Calculated properties

Mg2Cd3STe4 in #44; GGA-PBEsol (remark: doubtful); static εr: 10.1
K2Na2HgAs2 (11-20) in #166, 5.3 Å thin film; r2SCAN meta-GGA; valence band maximum below the vacuum level: 3.01 eV
CsKNa2Te2 in #99, neutral point defect V_K, 24-atom supercell; r2SCAN meta-GGA; computed maximum bandgap in the neighbourhood of the Fermi energy: 2.579 eV; computed highest occupied to lowest unoccupied eigenvalue gap: 0.000 eV
MgVO3 in Cmcm; GGA-PBEsol; Hill-averaged shear modulus GH: 34.66 GPa; modulus of elasticity (Hill average): 94.67 GPa; largest local spin magnetic moment μ_spin: 0.992 μB; Poisson's ratio (Hill): 0.366; speed of sound (longitudinal, polycrystalline): 7.445 km/s; speed of sound (shear waves, polycrystal): 3.426 km/s
Ti2NbC2N (110) in #107, 13.0 Å thin film; HSE06 hybrid DFT; N(E) within ~0.2 eV of EF: 0.282 states/eV per atom
Mg2Cd5HgTe8 in Cm; WC (remark: doubtful: it includes the strain energy of another functional's geometry); formation energy from the elements: -0.45 eV per atom
Sr3In2P4 (001) in #58, 6.4 Å thin film; r2SCAN+D4; computed electronic band gap: 0.21 eV
YNb2B6 in P6/mmm, (10-10) surface, 18.8 Å film; PET-OMat-S (machine-learned potential); surface energy per unit area: 3.51 J/m²
MgLa2SiO6 in #87; RPA@r2SCAN; formation energy from the elements: -3.45 eV per atom
beta-Mn-type Mo3Al2C, point defect Na_Mo, 1 in every 12 substituted; DFT-LDA (remark: doubtful: it includes the strain energy of another functional's geometry); substitutional energy: 2.05 eV
Ti4SbN2S (11-20) in #187, 7.9 Å thin film; r2SCAN+D3(BJ); N(E) within ~0.2 eV of EF: 0.506 states/eV per atom
Heusler Co2MnGa in #225, point defect Ni_Ga, 12.5% Ni doping; GGA-PBEsol; cell parameter a: 5.626 Å; average nearest-neighbor distance at the 8-coordinate dopant site: 2.401 Å; volumetric strain based on volume per atom: -0.391 %